{"compound": "Bi4SSe5", "system": "two-dimensional structure", "method": "PBEsol", "remark": "doubtful", "hole effective mass (harmonic mean over directions) [m_0]": 1.632}
{"compound": "Zn5S3Se2", "space_group": "R3m", "system": "+4.5% shear strain between [11-20] and [1-100]", "method": "PBEsol", "hole effective mass (harmonic mean over directions) [m_0]": 0.341, "elastic strain energy [meV atom⁻¹]": 4.034, "shearing stress [GPa]": 1.394}
{"compound": "MgScGaO4", "space_group": "R3m", "system": "+4.5% uniaxial strain along [0001], other dimensions held", "method": "PBE", "remark": "doubtful", "hole effective mass (harmonic mean over directions) [m_0]": 2.683}
{"compound": "InS", "system": "sheet, -0.75% uniaxial strain in its plane, at right angles to a shortest lattice vector", "method": "LDA", "remark": "doubtful", "hole effective mass (harmonic mean over directions) [m_0]": 3.689}
{"compound": "Ga4As3P", "space_group": "Cm", "method": "LDA", "hole effective mass (harmonic mean over directions) [m_0]": 0.121}
{"compound": "β-Si3N4", "space_group": "P63/m", "system": "+1% biaxial strain in the (0001) plane", "method": "GFN1-xTB (tight binding)", "hole effective mass (harmonic mean over directions) [m_0]": 1.759, "elastic strain energy [meV atom⁻¹]": 2.897, "mean in-plane stress (negative in compression) [GPa]": 4.040}
{"compound": "Cs2LiGaH4F2", "space_group": "C2/m", "system": "-1% uniaxial strain along [001]", "method": "PBEsol", "remark": "doubtful", "hole effective mass (harmonic mean over directions) [m_0]": 0.858}
{"compound": "NaLiB2F8", "space_group": "Amm2", "method": "PBEsol", "remark": "doubtful", "hole effective mass (harmonic mean over directions) [m_0]": 6.022}
{"compound": "Mo4S5Se3", "space_group": "P3m1", "system": "-1.2% biaxial strain in the (0001) plane", "method": "GFN1-xTB (tight binding)", "remark": "doubtful: it relaxed to a cell whose proportions differ from the given one's by over 8%", "hole effective mass (harmonic mean over directions) [m_0]": 1.109, "elastic strain energy [meV atom⁻¹]": 2.960, "mean in-plane stress (negative in compression) [GPa]": -2.160}
{"compound": "PtPdS4", "system": "two-dimensional structure, +3% biaxial strain in its plane", "method": "PBE", "remark": "doubtful", "hole effective mass (harmonic mean over directions) [m_0]": 1.003}
{"compound": "GeC3O8", "space_group": "C2", "method": "r2SCAN", "hole effective mass (harmonic mean over directions) [m_0]": 2.090}
{"compound": "Na2SrSnO4", "space_group": "P-6m2", "method": "GLLB-SC", "hole effective mass (harmonic mean over directions) [m_0]": 2.908}
{"compound": "SnTiO3", "space_group": "Amm2", "system": "at 10 GPa", "method": "PBEsol", "hole effective mass (harmonic mean over directions) [m_0]": 0.384}
{"compound": "K4AgAuBi2", "space_group": "C2/m", "system": "+1% biaxial strain in the (100) plane", "method": "PBE+D3(BJ)", "remark": "doubtful", "hole effective mass (harmonic mean over directions) [m_0]": 1.316}
{"compound": "SnGeSiN4", "space_group": "Pm", "method": "PBEsol", "remark": "doubtful", "hole effective mass (harmonic mean over directions) [m_0]": 3.020}
{"compound": "SnSiO4", "space_group": "C2", "method": "MS2", "remark": "doubtful", "hole effective mass (harmonic mean over directions) [m_0]": 7.247}
{"compound": "lithium gallate (LiGaO2)", "space_group": "P4_12_12", "method": "optB88-vdW", "hole effective mass (harmonic mean over directions) [m_0]": 1.736}
{"compound": "anhydrite II (calcium sulfate)", "system": "-2.4% biaxial strain in the (001) plane", "method": "PBEsol", "hole effective mass (harmonic mean over directions) [m_0]": 3.150, "elastic strain energy [meV atom⁻¹]": 9.254, "mean in-plane stress (negative in compression) [GPa]": -4.704}
{"compound": "MgSiAs2", "space_group": "Pna21", "system": "on the lattice of MgSiP2", "method": "r2SCAN+D4", "hole effective mass (harmonic mean over directions) [m_0]": 0.379}
{"compound": "hafnium silicate (HfSiO4)", "space_group": "Imm2", "system": "at 7.5 GPa", "method": "LDA", "hole effective mass (harmonic mean over directions) [m_0]": 2.104}
{"compound": "Ga5Al3Se6S2", "space_group": "P3m1", "method": "r2SCAN+D3(BJ)", "hole effective mass (harmonic mean over directions) [m_0]": 0.444}
{"compound": "PbSrTi2O6", "space_group": "P4mm", "method": "PBE+U", "remark": "doubtful", "hole effective mass (harmonic mean over directions) [m_0]": 1.496}
{"compound": "La2CoFeO6", "space_group": "Fm-3m", "method": "PBE", "remark": "doubtful", "hole effective mass (harmonic mean over directions) [m_0]": 0.386}
{"compound": "Ba2ScTaO6", "space_group": "P4/mmm", "system": "-1.2% biaxial strain in the (001) plane", "method": "PBE", "remark": "doubtful", "hole effective mass (harmonic mean over directions) [m_0]": 1.662}